Calculated properties

formula	case	functional	remark	result
Cl solute at the fcc Cu Σ5 (001) twist boundary	substitutional (Cu replaced), solute loading 3.13 atoms per nm²	r²SCAN + Landauer transport	this method missed its lab check on pure metals' clean boundaries; the solute changed the boundary's structure; may not be converged	impurity-induced excess boundary resistance (resistance × area) 0.42 fΩ m²; RA 0.578 fΩ m²; average probability of electron reflection 39.0 %; conductance per area from the Landauer formula 0.6745 ×10¹⁵ S/m²
bcc-Mo Σ11[1-10](332) STGB with Cl impurities	interstitial solute, areal density 1.07 nm⁻²	PBEsol + Landauer transport	the same calculation in r2SCAN missed its lab check on pure metals' clean boundaries; may not be converged	impurity-induced excess boundary resistance (resistance × area) -0.009 fΩ m²; RA 0.876 fΩ m²; average probability of electron reflection 52.2 %; conductance per area from the Landauer formula 0.5959 ×10¹⁵ S/m²
interstitial O at the asymmetric 22° grain boundary (10 -9 -1 7)/(5 -11 6 7) in hcp Ru	site ranked 114 of 136 from the most stable by a learned potential, 0.84 solute atoms per nm²	LAK + Landauer transport	the same calculation in r2SCAN missed its lab check on pure metals' clean boundaries	impurity-induced excess boundary resistance (resistance × area) 0.074 fΩ m²; RA 0.738 fΩ m²; 1 − T̄ for electrons incident from the (10 -9 -1 7) grain (T̄ = mean transmission probability) 53.5 %; 1 − T̄ for electrons incident from the (5 -11 6 7) grain (T̄ = mean transmission probability) 54.6 %; conductance per area from the Landauer formula 0.7320 ×10¹⁵ S/m²